{"formula": "product-side complex on the gas-phase ligand-exchange pathway from WO₂Cl₂ + In(CH₃)₃ to WO₂(CH₃)Cl + In(CH₃)₂Cl", "case": "S = 0", "xc": "r2SCAN-D4//ωB97X-D3(BJ)", "remark": "not checked against measurements", "relative enthalpy ΔH at 298 K (isolated reactants taken as zero) [kJ/mol]": -123.9}
{"formula": "precursor complex for the gas-phase WBr₅ + SiCl₂ → W(SiBrCl₂)Br₄ insertion", "case": "in the doublet electronic state", "xc": "ωB97M-V//ωB97X-D3(BJ)", "remark": "not checked against measurements; strong spin-orbit coupling is left out", "relative enthalpy ΔH at 298 K (isolated reactants taken as zero) [kJ/mol]": -50.0}
{"formula": "product complex for the gas-phase protonolysis reaction MoH(O)₂Cl + H₂ → MoH₂(O)₂ + HCl", "case": "S = 0", "xc": "PW6B95-D3(BJ)//ωB97X-D3(BJ)", "remark": "not checked against measurements", "relative enthalpy ΔH at 298 K (isolated reactants taken as zero) [kJ/mol]": 114.7}
{"formula": "reactant complex of the gas-phase abstraction MoHCp(CO)3 + NH2 → MoCp(CO)3 + NH3", "case": "in the doublet electronic state", "xc": "ωB97M-V//ωB97X-D3(BJ)", "remark": "not checked against measurements", "relative enthalpy ΔH at 298 K (isolated reactants taken as zero) [kJ/mol]": -11.1}
{"formula": "product-side complex on the gas-phase ligand-exchange pathway from Rh(CH₂CHCH₂)₃ + GeH₄ to RhH(CH₂CHCH₂)₂ + GeH₃CH₂CHCH₂", "case": "S = 0", "xc": "PW6B95-D3(BJ)//ωB97X-D3(BJ)", "remark": "not checked against measurements", "relative enthalpy ΔH at 298 K (isolated reactants taken as zero) [kJ/mol]": -1.3}
{"formula": "the reactant complex of the gas-phase silylation ReCl5 + SiH4 → Re(SiH3)Cl4 + HCl", "case": "triplet", "xc": "PBE0-D3(BJ)//ωB97X-D3(BJ) (ωB97X-V for some structures)", "remark": "not checked against measurements; strong spin-orbit coupling is left out", "relative enthalpy ΔH at 298 K (isolated reactants taken as zero) [kJ/mol]": -4.8}
{"formula": "product complex of the gas-phase protolysis Ir(MeCp)(chd) + HBr → Ir(chd)Br + MeCpH", "case": "singlet; MeCpH: 1-methylcyclopentadiene, chd: 1,3-cyclohexadiene", "xc": "PW6B95-D3(BJ)//ωB97X-D3(BJ)", "remark": "not checked against measurements", "relative enthalpy ΔH at 298 K (isolated reactants taken as zero) [kJ/mol]": -40.5}
{"formula": "product complex for the gas-phase protonolysis reaction WH₃Br₂ + H₂ → WH₄Br + HBr", "case": "in the doublet electronic state", "xc": "PBE0-D3(BJ)//ωB97X-D3(BJ)", "remark": "not checked against measurements; strong spin-orbit coupling is left out", "relative enthalpy ΔH at 298 K (isolated reactants taken as zero) [kJ/mol]": 103.6}
{"formula": "entrance-channel complex of the gas-phase In(CH₃O)₂Cl + CH₃OH → In(CH₃O)₃ + HCl protolysis", "case": "S = 0", "xc": "ωB97M-V//ωB97X-D3(BJ)", "remark": "not checked against measurements", "relative enthalpy ΔH at 298 K (isolated reactants taken as zero) [kJ/mol]": -84.0}
{"formula": "reactant complex of the gas-phase ligand exchange MoH2(EtCp)2 + AlH3 → MoH3(EtCp) + AlH2(EtCp)", "case": "S = 0", "xc": "PBE0-D3(BJ)//ωB97X-D3(BJ)", "remark": "not checked against measurements", "relative enthalpy ΔH at 298 K (isolated reactants taken as zero) [kJ/mol]": -111.1}
{"formula": "pre-reaction complex for the gas-phase abstraction reaction Ta(CH₃O)₅ + H → Ta(CH₃O)₄(HCHO) + H₂", "case": "in the doublet electronic state", "xc": "ωB97M-V//ωB97X-D3(BJ)", "remark": "not checked against measurements", "relative enthalpy ΔH at 298 K (isolated reactants taken as zero) [kJ/mol]": 0.5}
{"formula": "precursor complex in the gas-phase ligand metathesis of InF₃ with BBr₃ giving InBrF₂ and BBr₂F", "case": "S = 0", "xc": "r2SCAN-D4//ωB97X-D3(BJ)", "remark": "not checked against measurements", "relative enthalpy ΔH at 298 K (isolated reactants taken as zero) [kJ/mol]": -49.0}
{"formula": "the reactant complex of the gas-phase abstraction NbF5 + GeH3 → NbF4 + GeH3F", "case": "doublet", "xc": "ωB97M-V//ωB97X-D3(BJ)", "remark": "not checked against measurements", "relative enthalpy ΔH at 298 K (isolated reactants taken as zero) [kJ/mol]": -12.0}
{"formula": "product complex of the gas-phase protolysis Rh(C2H4)2(acac) + HBr → Rh(C2H4)2Br + Hacac", "case": "singlet; Hacac: acetylacetone (enol), acac: acetylacetonate", "xc": "PW6B95-D3(BJ)//ωB97X-D3(BJ)", "remark": "not checked against measurements", "relative enthalpy ΔH at 298 K (isolated reactants taken as zero) [kJ/mol]": -58.4}
{"formula": "entrance-channel complex of the gas-phase TaF₅ + CH₃SH → Ta(CH₃S)F₄ + HF protolysis", "case": "S = 0", "xc": "ωB97M-V//ωB97X-D3(BJ)", "remark": "not checked against measurements", "relative enthalpy ΔH at 298 K (isolated reactants taken as zero) [kJ/mol]": -79.1}
{"formula": "entrance-channel complex of the gas-phase RhClF₂ + HF → RhF₃ + HCl protolysis", "case": "triplet state", "xc": "ωB97M-V//ωB97X-D3(BJ)", "remark": "not checked against measurements", "relative enthalpy ΔH at 298 K (isolated reactants taken as zero) [kJ/mol]": -54.3}